{"compound": "one P atom filling a single Ta vacancy 1.2 Å beneath the Si-terminated (10-12) facet of TaSi₂", "system": "optimized geometry has P off its nominal site", "method": "rev-vdW-DF2", "remark": "metastable, as the impurity lies lower away from the site", "height h of P above the top atoms of the bare surface [Å]": -0.20, "deviation of the phosphorus atom from the regular lattice position [Å]": 1.65, "nearest-neighbor P–Si distance [Å]": 2.26, "nearest-neighbor P–Ta distance [Å]": 2.58, "QTAIM charge of P [e]": -0.80, "maximum host-atom displacement [Å]": 0.90}
{"compound": "P in place of one N atom 2.4 Å below the N-terminated ε-TaN(10-11) surface", "method": "rev-vdW-DF2", "height h of P above the top atoms of the bare surface [Å]": -2.30, "deviation of the phosphorus atom from the regular lattice position [Å]": 0.12, "nearest-neighbor P–Ta distance [Å]": 2.26, "nearest-neighbor P–N distance [Å]": 2.75, "QTAIM charge of P [e]": -1.07, "maximum host-atom displacement [Å]": 0.29}
{"compound": "P in place of one Co atom 1.9 Å below the Co/Si-terminated CoSi2(110) surface", "method": "rev-vdW-DF2", "height h of P above the top atoms of the bare surface [Å]": -1.80, "deviation of the phosphorus atom from the regular lattice position [Å]": 0.13, "nearest-neighbor P–Si distance [Å]": 2.46, "QTAIM charge of P [e]": -1.38, "maximum host-atom displacement [Å]": 0.32}
{"compound": "P substituting for one Ru atom 3.9 Å beneath the stepped Ru(10-15) surface", "method": "rev-vdW-DF2", "height h of P above the top atoms of the bare surface [Å]": -3.89, "deviation of the phosphorus atom from the regular lattice position [Å]": 0.04, "nearest-neighbor P–Ru distance [Å]": 2.59, "QTAIM charge of P [e]": -0.26, "maximum host-atom displacement [Å]": 0.07}
{"compound": "P in place of one Mo atom 0.1 Å below the Mo/Si-terminated tetragonal MoSi2(110) surface", "system": "P relaxes off the site", "method": "rev-vdW-DF2", "remark": "metastable, as the impurity lies lower away from the site", "height h of P above the top atoms of the bare surface [Å]": 1.22, "deviation of the phosphorus atom from the regular lattice position [Å]": 1.73, "nearest-neighbor P–Si distance [Å]": 2.18, "QTAIM charge of P [e]": -0.93, "maximum host-atom displacement [Å]": 0.48}
{"compound": "single P-for-Ti substitution 4.7 Å under the terminating Si plane of C54 TiSi₂(111)", "system": "lattice constants ordered a < b < c", "method": "rev-vdW-DF2", "remark": "the clean surface is partly reconstructed", "height h of P above the top atoms of the bare surface [Å]": -5.00, "deviation of the phosphorus atom from the regular lattice position [Å]": 0.69, "nearest-neighbor P–Si distance [Å]": 2.23, "QTAIM charge of P [e]": -1.11, "maximum host-atom displacement [Å]": 0.27}
{"compound": "substitutional P at the Al site 2.1 Å below the Al/Ru-terminated RuAl(110) surface", "method": "rev-vdW-DF2", "height h of P above the top atoms of the bare surface [Å]": -2.19, "deviation of the phosphorus atom from the regular lattice position [Å]": 0.07, "nearest-neighbor P–Ru distance [Å]": 2.43, "QTAIM charge of P [e]": -0.11, "maximum host-atom displacement [Å]": 0.20}
{"compound": "P in place of one Co atom 0.2 Å below the Al/Co-terminated CoAl(110) surface", "system": "P relaxes off the site", "method": "rev-vdW-DF2", "height h of P above the top atoms of the bare surface [Å]": 1.38, "deviation of the phosphorus atom from the regular lattice position [Å]": 2.13, "nearest-neighbor P–Co distance [Å]": 2.13, "nearest-neighbor P–Al distance [Å]": 2.46, "QTAIM charge of P [e]": -0.96, "maximum host-atom displacement [Å]": 0.10}